DFT results

(105) tetragonal As2 Cu2 Sr1 surface in I4/mmm | r2SCAN meta-GGA | E_vac − E_F: 3.50 eV
Ba7MnW8O32 in P1 | B3LYP | theoretical density: 6.05 g cm⁻³ | energy relative to competing phases: 22 meV/atom
(001) orthorhombic Ce1 Rh1 Si2 surface in Cmcm, slab: large | RPBE | *CO adsorption energy ΔE from RPBE: -1.138 eV
triclinic F48 Fe1 In8 P7 in P1 | PBE0 | volume: 18.0 Å³/atom
orthorhombic O4 Sn1 Zn2 in Pnma | r2SCAN meta-GGA | G: 22 GPa | Young modulus: 55 GPa
triclinic B1 Bi17 O36 Sc6 in P1 | r2SCANh | ΔE_f: -1.89 eV per atom
La4Ag3Ga in Amm2, neutral La vacancy, La-rich | r2SCAN meta-GGA | E_f: 2.17 eV
tetragonal In2 N1 Sr4 in I41/amd | r2SCAN meta-GGA | bulk modulus: 37 GPa
(110) orthorhombic Co5 Mg1 Sc12 surface in Immm | r2SCAN meta-GGA | surface energy: 1.29 J/m2
(210) orthorhombic Ni1 Pd1 Te1 surface in Pnma, treated as non-magnetic | DFT (PBEsol) | E_vac − E_F: 4.49 eV
Zn2SeO5 in C2/c | r2SCAN for the defects, against the other code's G0W0 band edges | n-type Fermi-level limit below the G₀W₀ conduction band edge: 0.05 eV
tetragonal Na3SbS4 | r2SCAN+rVV10 | G: 11 GPa | Young modulus: 28 GPa
tetragonal In1 Mg4 Rh5 in P4/mmm | r2SCAN meta-GGA | theoretical density: 7.99 g cm⁻³ | energy relative to competing phases: 20 meV/atom | atomization energy per atom: 4.14 eV per atom | total density of states (TDOS) at E_F: 0.41 per eV per atom
monoclinic F5 Mg1 Sb1 in P21/c | HSE06 hybrid DFT | net spin moment: 0.00 μB/atom
rhombohedral Eu1 N5 Pr4 in R-3m | r2SCAN+rVV10 (remark: 4f moments left out; the magnetic order is undecided) | net spin moment: 0.60 μB/atom
Mg16Cr7N24Te in Pm | r2SCAN meta-GGA | theoretical density: 3.52 g cm⁻³ | energy relative to competing phases: 75 meV/atom | atomization energy per atom: 4.29 eV per atom
(11-1) monoclinic ordered Sc0.25In0.75N surface in Cm | r2SCAN meta-GGA | surface energy: 1.48 J/m2
(201) tetragonal La1 O1 Sn1 surface in P4/nmm | r2SCAN+rVV10 | surface energy: 0.88 J/m2
tetragonal Li1 P1 Ru1 in P4/nmm | r2SCAN meta-GGA | net spin moment: 0.00 μB/atom
tetragonal Ag2 Cd1 Si1 Te4 in I-42m | r2SCAN meta-GGA | bulk modulus: 45 GPa
(20-1) monoclinic Al2 Cu2 Se1 Te3 surface in C2 | r2SCAN+rVV10 | surface energy: 0.58 J/m2
(001) monoclinic Ac4 La1 Pt4 surface in C2/m | r2SCAN meta-GGA | E_vac − E_F: 2.61 eV
(100) NaCl-type NdTe surface | DFT (PBEsol) | surface energy: 0.39 J/m2
Hg4Te3S in P-4m2 | r2SCAN+rVV10 | volume: 32.3 Å³/atom